Calculated properties

crystal & system & functional & remark & log10 k$_{ads}$→TS (k in s⁻¹) at 300 °C & log10 k$_{ads}$→TS (k in s⁻¹) at 400 °C \\
\hline
amorphous InGaZnO$_4$ with 6.9×10¹⁴ OH/cm² & reaction O-AlCl2* + H2O → O-AlCl(OH)* + HCl (co-reactant's ligand exchange; following O-H* + AlCl3 → O-AlCl2* + HCl; the grafted Al is bonded to one O and one OH of the surface), A = 1.16 nm² per surface cell & transition-state theory on rev-vdW-DF2//r2SCAN+rVV10 & r2SCAN+rVV10 missed its lab check on barriers; a higher saddle may lie on the way; one patch of a glass that a learned potential made; the barrier may be largely the molecule's release from another site; the products lie above the transition state & 5.6 & 6.6 \\